{"compound": "w-aluminum nitride", "system": "H at an interstitial site complexed with a substitutional Ca impurity at the Al site, charge +1, spin 1/2, about C1 symmetry, nucleus: N with 4 Al at 1.85 to 1.90 Å, 2.82 Å from the atom with the most spin", "method": "HSE06", "isotropic part of the nitrogen-14 hyperfine tensor [MHz]": 3.24, "nitrogen-14 anisotropic hyperfine parameter (A∥ − a)/2 [MHz]": 3.22, "¹⁴N nuclear quadrupole coupling constant [MHz]": 0.15, "asymmetry of the EFG tensor": 0.65, "integrated spin magnetization in the atom's Voronoi volume [electrons]": 0.056, "s-orbital spin population in the atom's PAW sphere [electrons]": 0.002}
{"compound": "Pca2_1 Hf0.5Zr0.5O2(111) ferroelectric capacitor with Rh(111) electrodes under short-circuit boundary conditions", "system": "6 cation planes thick, ordered alloy, fcc Rh strained to fit the film, abrupt single-domain model, polarization counted from cubic fluorite, polarized from bottom to top, with one O vacancy just under cation plane 3 from the bottom (by its place in the cubic fluorite), on a site that is threefold in the bulk, one per 45 Å², neutral cell", "method": "PBEsol with a finer k-mesh on r2SCAN+rVV10 geometries", "remark": "not checked against measurements; includes a local reversal of the film's polarization; the defect may be spread over several sites; includes a change in the film far from the defect; includes a slide or shear of the stack; includes the electrode's rearranging", "formation energy of a vacancy with respect to O2 at 0 K, without correction [eV]": 4.29}
{"compound": "sapphire (alumina)", "system": "substitutional Ca impurity at the Al site complexed with a substitutional C impurity at the O site, charge 0, spin 1/2, about C1 symmetry, nucleus: O with 4 Al at 1.85 to 1.96 Å, 2.58 Å from the atom with the most spin", "method": "DD-PBE0 on HSE06 geometries", "remark": "this charge is never the stable one", "isotropic hyperfine interaction with the oxygen-17 nucleus [MHz]": -26.3, "anisotropic part b of the ¹⁷O hyperfine interaction (A∥ = a_iso + 2b) [MHz]": -7.10, "¹⁷O quadrupolar coupling constant CQ [MHz]": 2.50, "integrated spin magnetization in the atom's Voronoi volume [electrons]": 0.043}
{"compound": "amorphous solid W72Si18C10", "system": "melt-quenched, atoms at rest", "method": "PBEsol + Kubo-Greenwood", "remark": "the same calculation in r2SCAN missed its lab check on glasses; a learned potential made the glass", "ρ_res [uOhm cm]": 155}
{"compound": "reaction H2* → 2 H* on Si-terminated MnP-type RhSi(011) (axes b < a < c) precovered with 12.6 Si per nm²", "system": "1.58 nm² cell", "method": "harmonic transition-state theory on r2SCAN+rVV10//rev-vdW-DF2", "remark": "the same calculation in rev-vdW-DF2 missed its lab check on clean surfaces' barriers; the search may have missed a lower arrangement of the layer", "log10(kf/s⁻¹) at 200 °C": 3.5, "log10(kf/s⁻¹) at 300 °C": 4.4, "log10(kf/s⁻¹) at 400 °C": 5.1, "log10(k_rev/s⁻¹) at 300 °C, per site at unit coverages": 0.6, "log10 of the reactive sticking coefficient at 300 °C": -6.5}
{"compound": "h-boron nitride", "space_group": "#194", "system": "B-on-N antisite complexed with a substitutional Al impurity at the B site, at the measured lattice, charge -1, spin 1/2, about Cs symmetry, nucleus: N with 3 B at 1.43 to 1.47 Å, 2.51 Å from the atom with the most spin, mean of 2 alike", "method": "r2SCAN on HSE06 geometries", "remark": "in a test radical the isotropic part was over 25% off the all-electron value", "isotropic part of the nitrogen-14 hyperfine tensor [MHz]": 11.8, "nitrogen-14 anisotropic hyperfine parameter (A∥ − a)/2 [MHz]": 2.04}
{"compound": "Zn2SnO4 (P4122) with 6.25% of the O sites occupied by Cl (3.1×10²¹ cm⁻³)", "system": "periodic array of neutral dopants, site beside 3 Zn and 1 Sn, at the undoped r2SCAN lattice, no spin-orbit coupling", "method": "TASK on r2SCAN geometries", "remark": "not checked against measurements", "shift on doping of the fourth-lowest level into which the valence band edge splits [eV]": -0.109, "spectral weight of the fourth-lowest level into which the valence band edge splits [%]": 27, "shift on doping of the fifth-lowest level into which the valence band edge splits [eV]": 0.038, "spectral weight of the fifth-lowest level into which the valence band edge splits [%]": 31}
{"compound": "substitutional defect Zn_S in an unsupported 2H-WS2 sheet one monolayer thick", "method": "HSE06", "remark": "not checked against measurements", "formation energy for q = 0, from elemental hcp Zn and α-S [eV]": 4.00}